- hafnium ditelluride (HfTe2), 2D form: PBE+D3(BJ) a-axis lattice constant 3.898 angstrom, average nearest-neighbor distance 2.879 angstrom, distance between the outermost atomic planes 3.591 angstrom
- ordered Sc0.5Al0.5BN2 in P3m1, no. 156, (2+2) SL: PBEsol m_h* (harmonic average over directions) 0.930 m_e
- LaYLuAlO6 in R3, no. 146, (1+1) SL: r2SCAN formation energy per atom -3.6 eV/atom
- YGaSc4N6 in P2/m, no. 10, (1+1) SL: MACE-MPA-0 (machine-learned potential) cell volume per atom 12 Å³ per atom